SnGeTe2 in Pmn2_1 (at p = 4 GPa) was studied in rev-vdW-DF2, where its volume equals 26.9 Å³/atom.
Within r2SCAN+rVV10, Re2CoB2 in P4/mbm is found to have a density of states within about 0.2 eV of the Fermi level of 0.604 states/eV per atom.
Within DFT (PBE), MgCo7O8 in P3m1 (remark: not the ground state) is found to have a density of 4.958 g/cm³, a mean distance to the nearest neighbour of 1.967 Å, a lattice constant a of 3.235 Å, a lattice constant c of 20.87 Å and a mean distance from the Co site to its 4 nearest neighbours of 1.974 Å.
Within DFT (PBE), HfSn3O8 in Cmmm (-1.5% biaxial strain in the (001) plane) is found to have an energy relative to the unstrained cell of 5.628 meV/atom and a mean in-plane stress, positive in tension of -4.527 GPa.
Within DFT (PBEsol), LiH in Fm-3m (+3.6% shear strain between [110] and [001]) is found to have a static dielectric constant of 14.0. In the lab, unstrained LiH (Fm-3m) shows a static permittivity of 13.2 (298 K, 6Li isotope).
InGa4N5 in R3m (-3% equibiaxial strain in (0001)) was studied in DFT (PBEsol), where its hole mass (harmonic mean over directions) equals 0.409 m_e, its energy relative to the unstrained cell equals 26.26 meV/atom and its mean in-plane stress, positive in tension equals -11.92 GPa.
Sb2POCl in P4/nmm was studied in r2SCAN meta-GGA, where its density of states within about 0.2 eV of the Fermi level equals 0.167 states/eV per atom.
zinc blende BAs (-1.6% equibiaxial strain in (001)) was studied in GFN1-xTB (tight binding), where its energy relative to the unstrained cell equals 7.056 meV/atom and its mean in-plane stress, positive in tension equals -5.542 GPa.
MnCoSn2 in Fm-3m (-1.6% equibiaxial strain in (111)) was studied in LAK (remark: not the ground state), where its density of states within about 0.2 eV of the Fermi level equals 0.781 states/eV per atom, its mean Fermi velocity equals 3.715 10⁵ m/s, its spin polarisation near the Fermi level equals -49.76 % and its largest spin moment on one atom equals 3.588 μB.
Ge3Si in P-4m2 (-2% equibiaxial strain in (100)) was studied in r2SCAN meta-GGA, where its energy relative to the unstrained cell equals 10.52 meV/atom and its mean in-plane stress, positive in tension equals -3.914 GPa.
Na3PO4 in I-42m was studied in DFT (PBE) (remark: doubtful), where its hole mass (harmonic mean over directions) equals 7.310 m_e.
HfGeSi2O8 in Pmmm (at p = 10 GPa) was studied in DFT (PBEsol), where its computed smallest direct gap equals 1.698 eV.
LaBiFe2O6 in R32 (-2.4% biaxial strain in the (0001) plane) was studied in DFT (PBE), where its density of states within about 0.2 eV of the Fermi level equals 0.470 states/eV per atom, its spin polarisation near the Fermi level equals -64.28 % and its largest spin moment on one atom equals 2.831 μB.
LiCuMn4S8 in F-43m was studied in DFT (PBE), where its density of states within about 0.4 eV of the Fermi level equals 0.461 states/eV per atom, its spin polarisation near the Fermi level equals -72.40 % and its largest spin moment on one atom equals 2.462 μB.
Within CHGNet 0.3.0 (machine-learned potential), Sr2Pb2ZrSnTi2O12 in I4mm is found to have a volume of 13.5 Å³/atom.
Within DFT (PBE), CdCl2-type NiCl2 is found to have a magnetic moment of 0.67 μB/atom.